crystal, symmetry, functional, mean atomic volume [Å³/atom]
Lu3NiZn3Ge2, #189, r²SCAN, 17.8